Calculated properties

r2SCAN meta-GGA predicts that a neutral vacancy on the bromine sublattice in a sheet of YBr3 (yttrium bromide) (32-atom cell) (remark: doubtful: the cell's symmetry or starting geometry may have kept it from a lower structure) has a work function φ of 3.43 eV.
r2SCAN meta-GGA predicts that vanadium tungsten carbide (VW3C4) [Fmm2] has an average volume per atom of 10.2 Å³/atom.
r2SCAN meta-GGA predicts that a neutral interstitial hydrogen atom in sodium strontium lanthanum bromide (NaSrLaBr6) [P3] (27-atom cell) has a net spin magnetisation per cell of 1 Bohr magnetons.
r2SCAN meta-GGA gives BaPd2P4 [I4/mmm] an average volume per atom of 20.0 Å³/atom.
DD-RSH-CAM gives a tellurium-on-copper substitution in chalcopyrite copper gallium sulfide [I-42d] (1 in 8) a calculated occupied-unoccupied gap of 1.935 eV, a net spin magnetisation per cell of 1 Bohr magnetons and a max. atomic spin moment ms of 0.534 Bohr magnetons.
DFT (PBEsol) gives cesium potassium telluride (CsKTe3) [Cmc21] an average volume per atom of 39.7 Å³/atom.
r2SCAN+D3(BJ)-ATM predicts that a carbon-on-boron substitution in Y2Ru2BSi2 [C2/m] (1 in 4) has a substitution energy of 0.19 eV.
HSE06 hybrid DFT predicts that RbAu3Sn [R3m] has a calculated band gap Eg of 0.21 eV.
optB88-vdW predicts that a (1 0 0) slab of intermetallic Ni2CuIn [I4/mmm] (5.8 Å film) has a surface energy of 1.69 J/m^2.
r2SCAN meta-GGA predicts that a neutral Cu vacancy (6-fold site) in Cu4GaP10 [R3m] (30-atom cell) has an average displacement of first-nearest-neighbor atoms away from the defect site of 0.071 Å and a maximum displacement of a host atom from its unrelaxed position of 0.204 Å.
PET-OMat-S (machine-learned potential) predicts that a neutral vacancy on the zinc sublattice in intermetallic La3Zn2Sn2 [Immm] (35-atom cell, from the pure elements) has a defect formation energy of 1.08 eV.
OFR2 predicts that a neutral native molybdenum interstitial in molybdenum germanide (Mo2Ge3) [C2/m] (30-atom cell, Mo-rich) (remark: doubtful: it includes the strain energy of another functional's geometry) has a defect formation energy of 0.37 eV.
WC predicts that neutral antisite cadmium on the tellurium sublattice (next to 4 Cd and 2 Sn) in cadmium tin telluride (CdSn4Te5) [I4/mmm] (50-atom cell) has a mean density of states in a window of roughly ±0.4 eV centred on EF of 0.200 states/eV per atom.
AM05 gives the (100) surface of Cd2Zn3S4Se [I-4m2] (5.9 Å film) a CBM depth below vacuum of 3.39 eV.
HSE06 hybrid DFT gives a neutral vacancy on the silicon sublattice (next to 1 Ge and 3 Si) in ordered Sn0.0625Ge0.0625Si0.875 [I-4m2] (32-atom cell, from the pure elements) (remark: doubtful: it includes the strain energy of another functional's geometry) a defect formation energy of 3.96 eV.
optB86b-vdW gives a (100) thin film of MoB (molybdenum monoboride) (about 8 Å thick, with Fe for the outermost Mo) a net magnetic moment μ of 0.36 Bohr magnetons per atom.
HSE06 hybrid DFT gives a (1 1 0) slab of hafnium gallium nitride (Hf3GaN) [Cmcm] (12.7 Å film) a mean density of states in a window of roughly ±0.2 eV centred on EF of 0.492 states/eV per atom.
WC gives a (0 0 1) slab of Lu2Te3 (lutetium(III) telluride) [Fddd] (12.6 Å film) an ionisation energy of 4.88 eV.
DFT (PBEsol) predicts that rhodium manganese nickel selenide (RhMnNi2Se8) [C2/m] (remark: not the ground state) has a mean density of states in a window of roughly ±0.4 eV centred on EF of 0.471 states/eV per atom, a spin polarisation of the electronic states near the Fermi level of -4.25 % and a max. atomic spin moment ms of 3.231 Bohr magnetons.
MACE-MPA-0 (machine-learned potential) predicts that tetragonal perovskite strontium hafnate has an average volume per atom of 13.9 Å³/atom.
r2SCAN+D3(BJ) gives the (11-20) surface of Ca2MgO3 [P-3m1] (6.5 Å film) a surface energy of 1.81 J/m^2.
DFT (PBEsol) gives Y3Ge2Si2 [P-1] an average volume per atom of 20.5 Å³/atom.
vdW-DF-C09 gives a neutral In vacancy (next to 3 As and 1 P) in In2Ga3P4As [Cm] (30-atom cell) a calculated occupied-unoccupied gap of 0.000 eV.
r2SCAN+SOC predicts that the (110) surface of Sc2HfIn [P4/mmm] (6.9 Å film) has a surface energy of 1.32 J/m^2.